DFT results

According to hybrid DFT (HSE06), potassium metasilicate (Cmcm) has a magnetic moment of 0.0 μB per atom.

According to DFT (r2SCAN), KCuMoS4 (C2) has a magnetic moment of 0.0 μB per atom.